First-principles data

| formula | space group | case | method | electronic density of states near the Fermi level (within about 0.4 eV) [states/eV per atom] |
|---|---|---|---|---|
| CuAl2-type AgIn2 | - | ruthenium-on-indium substitution (Ru_In), 25% Ru | r2SCAN | 0.519 |
| niobium(IV) selenide | P63/mmc | hafnium-on-niobium substitution (Hf_Nb) (site 1 of 2), 1 in 12 | HSE03 | 0.537 |
| Hf4MoPd3 | P4/mmm | neutral hafnium vacancy (V_Hf) (8-fold site), 32-atom cell | PBEsol | 0.818 |
| LaGa3 | P63/mmc | - | r2SCAN+SOC | 0.286 |